Within r2SCAN+rVV10, MoSi2O7 (P4bm) is found to have a ΔEf of -2.60 eV/atom.
Mg3NbO5 (P1) (no spin) was studied in r2SCAN meta-GGA, where its ΔEf equals -2.89 eV/atom.
Within r2SCAN meta-GGA, Ca5LaCo6N6 (P-4m2) is found to have a ΔEf of -0.73 eV/atom.
Y2TiO5 (P21/c) was studied in r2SCAN meta-GGA, where its ΔEf equals -3.69 eV/atom.
Ca2PtIrF8 (C2/m) was studied in HSE06 hybrid DFT, where its ΔEf equals -2.58 eV/atom.
Ni2PtO4 (Pbam) was studied in r2SCAN+U, where its ΔEf equals -0.99 eV/atom.
Within r2SCAN meta-GGA, VCoAl2 (P4/mmm) is found to have a ΔEf of -0.39 eV/atom.
Li2Zn3P2H2 (P-3m1) was studied in r2SCAN meta-GGA, where its ΔEf equals -0.40 eV/atom.